Calculated properties

Sc substituting for Y in Y2Zn2In (P4/mbm) (1 in 12) was studied in r2SCAN+D3(BJ), where its substitutional energy equals 0.26 eV.

Within r²SCAN, Pd substituting for In in PtIn2 (Fm-3m) (1 in 16) (remark: doubtful) is found to have a substitutional energy of 0.59 eV.

Within SevenNet-0 (machine-learned potential), Nb at the Si position in orthorhombic beryllium silicon nitride (1-in-8 replacement) is found to have a substitutional energy of 2.29 eV.

N at the Se position in tetragonal copper cadmium germanium selenide (1-in-16 replacement) was studied in HSE, where its substitutional energy equals 3.04 eV.

Within LDA, W at the Nb position in intermetallic TaNbMo6 (P4/mmm) (1-in-4 replacement) (remark: doubtful: it includes the strain energy of another functional's geometry) is found to have a substitutional energy of 0.16 eV.

Within r²SCAN, Br at the O position (next to 1 Ir) in barium iridium oxide (Ba2IrO4) (I4/mmm) (1-in-20 replacement) is found to have a substitutional energy of 2.12 eV.

In at the Hg position (next to 2 Se and 2 Te) in Hg4Cd2Se3Te3 (Cm) (1-in-12 replacement) was studied in SevenNet-0 (machine-learned potential), where its substitutional energy equals -0.68 eV.

Within HSE, Pb at the vanadium position in L12 Co3V (1-in-8 replacement) is found to have a substitutional energy of 2.70 eV.